DFT results

crystal, symmetry, method, remark, ΔEf [eV per atom]
SrCaCd4Sb4, #12, DFT-PBEsol, -, -0.48
Zn3S2Se, #44, DFT (LDA), doubtful: it includes the strain energy of another functional's geometry, -0.81
elpasolite Cs2KScCl6, #225, PET-OMat-S (machine-learned potential), -, -2.27
CaPbMg4S6O24, #147, DFT (LDA), doubtful: it includes the strain energy of another functional's geometry, -2.21
Pb4Hf2TiSnO12, #44, SCAN, doubtful: it includes the strain energy of another functional's geometry, -2.47
Cs2SnGeBr6, #123, PET-OMat-S (machine-learned potential), -, -1.30
VPBr, #156, optB88-vdW, doubtful: it includes the strain energy of another functional's geometry, -0.57
AgCuF4, #14, PET-MAD-S 1.6+D3(BJ) (machine-learned potential), -, -1.52